Simulation summary

We ran HSE06 on Cd4ZnS4Te in R3m, rhombohedral and found that its a-axis length is 4.181 angstrom, its c is 51.73 angstrom, its mass density is 4.902 g/cm3, its mean nearest-neighbour distance is 2.515 angstrom and its separation of the closest pair of atoms is 2.339 angstrom. When Mn2CoZn in P4mm is calculated with MACE-MPA-0 (machine-learned potential), the lowest q = 0 optical phonon frequency ν_opt (minus sign if imaginary) is 152.2 1/cm. When a substitutional Pt impurity at the Ag site (Pt_Ag) in AgHg2AlTe4 in I-42m, tetragonal (1 in 4) is calculated with LDA (remark: doubtful: it includes the strain energy of another functional's geometry), the substitution energy E_sub is 0.76 eV. When a neutral In-on-Ga antisite (site 3 of 3) in InGaSeTe in P3m1 (36-atom cell) is calculated with r2SCAN+D3(BJ), the average nearest-neighbor outward relaxation at the defect site is 0.157 angstrom and the maximum host-atom displacement is 0.166 angstrom.